clean (110) surface of NiAl, surface Ni atom (bonded to 6 Al and 4 Ni, and to Al of the adsorbate; 0.2 Å below the adsorbate-free surface's top heavy atom) beside intact adsorbed AlMe2(OiPr), coverage 1.08 × 10¹⁴ cm⁻² by r2SCAN on r2SCAN+rVV10 geometries -> ground-state partial charge on Ni from Bader analysis -2.15 e, q_Bader(Ni) with the core hole (hole charge included) -1.37 e